Computed values

r2SCAN+U run on NpTi2O6 (C2/m) finished: shear modulus = 71 GPa, Young's modulus = 186 GPa
r2SCAN run on RbNa3Ag8 (R3m) finished: volume = 21.9 Å³ per atom
r2SCAN+rVV10 run on SrZn4Te5 (P3m1), (11-20) surface finished: ionization potential = 5.01 eV
r2SCAN run on Li3FeN2 (Ibam) finished: formation energy = -0.56 eV per atom
r2SCAN run on Sc4In3Al (P4/mmm) finished: density = 5.32 g/cm³, energy above competing phases = 6 meV/atom, cohesive energy = 3.89 eV/atom, states at Fermi level = 0.54 per eV per atom
r2SCAN run on inverse spinel Zn2SnO4 (Imma), Mg_i (remark: with one Zn atom pushed out of its site) finished: volume that one added Mg atom takes up = 23.5 Å³
r2SCAN+rVV10 run on VCr2C2 (Cmcm) finished: formation energy = -0.19 eV per atom
HSE06 run on BaAgP (P63/mmc) finished: formation energy = -0.85 eV per atom